Computed values

compound & symmetry & case & functional & remark & result \\
\hline
tetragonal Ba2GaAl4Si3 & P-4m2 & neutral Ba antisite on the Ga site, 40 atoms/cell & r²SCAN & - & mean density of states in a window of roughly ±0.4 eV centred on E_F 0.411 states/eV per atom \\
V2AlC MAX phase & P63/mmc & Cr substituting for Al, 25% Cr & HSE06 & - & mean density of states in a window of roughly ±0.4 eV centred on E_F 0.401 states/eV per atom \\
orthorhombic ScPtGa & Pnma & - & LDA & - & mean density of states in a window of roughly ±0.4 eV centred on E_F 0.507 states/eV per atom \\
hexagonal ZrNb3N4 & P-6m2 & neutral missing Nb atom (site 1 of 2), 32 atoms/cell & PBEsol & - & mean density of states in a window of roughly ±0.4 eV centred on E_F 0.310 states/eV per atom \\
LaCu7O12 & Im-3 & neutral La-on-Cu antisite (6-fold site), 40-atom cell & SOGGA11 & - & mean density of states in a window of roughly ±0.4 eV centred on E_F 0.358 states/eV per atom \\
rhombohedral AuBi2Sb & R-3m & neutral missing Sb atom, 28 atoms/cell & LDA & - & mean density of states in a window of roughly ±0.4 eV centred on E_F 0.487 states/eV per atom \\
orthorhombic RuFeSi & Cmcm & Co-for-Fe substitution, Co doping level: 12.5% & PBEsol & - & mean density of states in a window of roughly ±0.4 eV centred on E_F 0.906 states/eV per atom; spin polarization P close to the Fermi level -21.36 %; total spin magnetic moment of the cell 15.55 μ_B; largest single-site spin moment (m_max) 1.865 μ_B \\
orthorhombic NbAsSe & Immm & - & r²SCAN & - & mean density of states in a window of roughly ±0.4 eV centred on E_F 0.565 states/eV per atom \\
tetragonal LaRhGa4Si2 & P4/mmm & - & SCAN & - & mean density of states in a window of roughly ±0.4 eV centred on E_F 0.340 states/eV per atom \\
cubic MnIrCoGe & F-43m & - & HSE06 & - & mean density of states in a window of roughly ±0.4 eV centred on E_F 0.248 states/eV per atom; spin polarization P close to the Fermi level 35.90 %; G_Hill 76.45 GPa; Young's modulus E in the Hill approximation 201.1 GPa; elastic constant C11 243.1 GPa; elastic constant C12 151.1 GPa \\
monoclinic ScIn2Hf4N7 & C2/m & neutral missing Hf atom (site 1 of 2), 28 atoms/cell & GAM & - & mean density of states in a window of roughly ±0.4 eV centred on E_F 0.176 states/eV per atom \\
tetragonal TiCrCo2 & P4/mmm & neutral missing Ti atom, 32 atoms/cell & r²SCAN+rVV10 & doubtful & mean density of states in a window of roughly ±0.4 eV centred on E_F 0.634 states/eV per atom; spin polarization P close to the Fermi level 39.48 %; total spin magnetic moment of the cell 30.45 μ_B; largest single-site spin moment (m_max) 2.295 μ_B \\
trigonal NbWMoS6 & P3m1 & Ta-for-Nb substitution, substitution level 1/4 & HSE06+D3(BJ) & doubtful: the cells may differ in a second way, such as a distortion that only some of them made, so their differences needn't come from the stated change & mean density of states in a window of roughly ±0.4 eV centred on E_F 0.182 states/eV per atom \\
C40 TiSi2 & P6_222 & Cd-for-Si substitution, Cd doping level: 16.7% & r²SCAN & - & mean density of states in a window of roughly ±0.4 eV centred on E_F 0.607 states/eV per atom \\
Sn4Si3Ge5 & Cm & Ga substituting for Sn (site 2 of 4), 12.5% Ga & AM05 & - & mean density of states in a window of roughly ±0.4 eV centred on E_F 0.134 states/eV per atom \\
cubic HfFePtAl & F-43m & - & vdW-DF2 & - & mean density of states in a window of roughly ±0.4 eV centred on E_F 0.459 states/eV per atom; spin polarization P close to the Fermi level 58.81 %; largest single-site spin moment (m_max) 1.069 μ_B \\
orthorhombic PtSbSe & Pmn2_1 & - & PBEsol & doubtful: the average over energy may be far from the value at the Fermi level itself, and can even change the other way & mean density of states in a window of roughly ±0.4 eV centred on E_F 0.443 states/eV per atom \\
Ru2Ni3CuAl6 & P4mm & - & HISS & - & mean density of states in a window of roughly ±0.4 eV centred on E_F 0.227 states/eV per atom \\
Sn2Ge3 & Cm & - & r²SCAN & - & mean density of states in a window of roughly ±0.4 eV centred on E_F 0.044 states/eV per atom \\
fcc Ir & - & - & BLYP & - & mean density of states in a window of roughly ±0.4 eV centred on E_F 1.102 states/eV per atom \\
cubic ordered Hf0.5Zr0.5Ta2 & F-43m & neutral Hf antisite on the Ta site, 24 atoms/cell & PBEsol & - & mean density of states in a window of roughly ±0.4 eV centred on E_F 1.731 states/eV per atom \\
orthorhombic Ti5Ge2Si & Fmmm & As-for-Si substitution, substitution level 1/4 & r²SCAN & - & mean density of states in a window of roughly ±0.4 eV centred on E_F 0.993 states/eV per atom \\
monoclinic CoOs3Ga & Cm & - & optPBE-vdW & - & mean density of states in a window of roughly ±0.4 eV centred on E_F 1.088 states/eV per atom; enthalpy of mixing ΔH_mix from the I4/m end members Os4Ga and Co4Ga -6.816 meV atom⁻¹ \\
monoclinic KV5S8 & C2/m & neutral missing vanadium atom (site 2 of 3), 28 atoms/cell & PBEsol & - & mean density of states in a window of roughly ±0.4 eV centred on E_F 0.591 states/eV per atom; spin polarization P close to the Fermi level 4.22 %; total spin magnetic moment of the cell 1.929 μ_B; largest single-site spin moment (m_max) 0.725 μ_B \\
triclinic Pb3Sn2HgTe6 & P-1 & Bi-for-Te substitution (next to 3 Pb and 3 Sn), substitution level 1/18 & HSE06 & - & mean density of states in a window of roughly ±0.4 eV centred on E_F 0.236 states/eV per atom \\
hexagonal FeCo6P4 & P-6m2 & - & PBEsol & not the ground state & mean density of states in a window of roughly ±0.4 eV centred on E_F 0.845 states/eV per atom; spin polarization P close to the Fermi level -37.72 %; largest single-site spin moment (m_max) 2.640 μ_B \\
tetragonal Pd3Au12In & P4/mmm & Zn-for-Pd substitution (site 1 of 2), substitution level 1/6 & r²SCAN+rVV10 & - & mean density of states in a window of roughly ±0.4 eV centred on E_F 0.320 states/eV per atom \\
YCoBN & P4/nmm & - & HSE06 & - & mean density of states in a window of roughly ±0.4 eV centred on E_F 0.150 states/eV per atom \\
rhombohedral LiIrBi2O6 & R3 & Pb-for-Bi substitution (site 1 of 2), substitution level 1/8 & r²SCAN+rVV10+SOC & - & mean density of states in a window of roughly ±0.4 eV centred on E_F 0.359 states/eV per atom \\
orthorhombic La2Ni2Ga & Cmmm & neutral Ni antisite on the Ga site, 30 atoms/cell & SOGGA & - & mean density of states in a window of roughly ±0.4 eV centred on E_F 0.807 states/eV per atom \\
2H-NbSe2 & P63/mmc & Pd substituting for Nb, 1 in 8 & optB88-vdW & doubtful: the cells may differ in a second way, such as a distortion that only some of them made, so their differences needn't come from the stated change & mean density of states in a window of roughly ±0.4 eV centred on E_F 0.507 states/eV per atom \\
Sr2Rh4ZnSn3 & P-4m2 & neutral Zn-on-Sn antisite (4-fold site), 30-atom cell & PBEsol & - & mean density of states in a window of roughly ±0.4 eV centred on E_F 0.443 states/eV per atom \\